Calculated properties

| Formula | Symmetry | System | Functional | Remark | Single-grain lattice thermal conductivity κl (a axis, 100 nm grain) [W/m·K] | b-axis κph within one 100 nm crystallite [W/m·K] | Phonon thermal conductivity in the c direction inside one 100 nm grain [W/m·K] |
|---|---|---|---|---|---|---|---|
| Ba(IO3)2 | C2/c | at 300 K | DFT (r2SCAN) | - | 1.2 | 0.68 | 1.3 |
| rhombohedral MgTi4(PO4)6 | R-3, #148 | temperature: 300 K | DFT (r2SCAN) | - | 2.5 | 2.5 | 2.0 |
| RhSnTe | P21/c | at 600 K | DFT (r2SCAN) | - | 3.4 | 4.2 | 3.7 |
| Tb2Cu(SO4)2(TeO3)2 | P-1 | at 300 K | DFT (r2SCAN) | - | 2.2 | 1.4 | 1.6 |
| trigonal Sr3SeS2 | P-3m1, #164 | temperature: 300 K | r2SCAN+rVV10 | - | 5.4 | 5.4 | 4.6 |
| CoVO4 | Cmcm | at 300 K | r2SCAN+U | - | 17 | 17 | 20 |
| tetragonal Zr3Ge | P4_2/n, #86 | temperature: 600 K | DFT (r2SCAN) | metallic, and in good metals electrons carry most of the heat; the lattice part leaves out scattering by electrons, so may be too high | 1.7 | 1.7 | 2.1 |
| orthorhombic Tb2TiO5 | - | temperature: 600 K | DFT (r2SCAN) | - | 2.1 | 4.0 | 2.4 |
| BeB2C2 | Pmmn | at 300 K | DFT (r2SCAN) | - | 66 | 17 | 65 |
| Nb2PdSe2S4 | C2/m | at 600 K | r2SCAN+rVV10 | - | 0.73 | 9.2 | 3.3 |
| tetragonal ordered PtSe0.25S0.75 | P-4m2, #115 | temperature: 300 K | DFT (r2SCAN) | - | 19 | 19 | 13 |
| monoclinic Ba3Y2Cu2PtO10 | C2/m, #12 | temperature: 300 K | DFT (r2SCAN) | - | 2.6 | 3.0 | 2.7 |